Computed values

When NiAgPd3Al in P-6m2 is calculated with DFT-HSE06, the calculated band gap is 0.00 eV.
When Ti2NiZn5 in I4/mmm is calculated with DFT-r2SCAN, the calculated band gap is 0.00 eV.
When Ba2LaNbO6 in C2/m (+4.5% shear strain between [010] and [100]) is calculated with HSE12, the calculated band gap is 5.09 eV.
We ran DFT-r2SCAN on Ti5Te4 in I4/m ((100)-plane biaxial strain: -0.8%) and found that its calculated band gap is 0.00 eV.
When Ga2BN3 in Imm2 (under 2.5 GPa) is calculated with DD-RSH-CAM, the calculated band gap is 4.68 eV.
When Pb2VMo2Se10 in P-3m1 is calculated with MS-B86bl, the calculated band gap is 0.00 eV.
When Pb3ZrTiRuO9 in Amm2 is calculated with DFT-HSE06, the calculated band gap is 0.00 eV.
We ran DFT-HSE06 on Sr5Se4Te in I4/m and found that its calculated band gap is 2.93 eV.
We ran TM on Hf3TaNi4 in P4/mmm and found that its calculated band gap is 0.00 eV.
We ran AM05 on RhGe2 in Fm-3m and found that its calculated band gap is 0.00 eV.
We ran DFT-HSE06 on Ba6ZnAu in I4/mmm and found that its calculated band gap is 0.00 eV.
We ran r2SCAN+rVV10 on hexagonal Ge2Sb2Te5 in P-3m1 and found that its calculated band gap is 0.00 eV. In experiments on Ge2Sb2Te5 (P-3m1), the optical gap is 0.5 eV (hexagonal).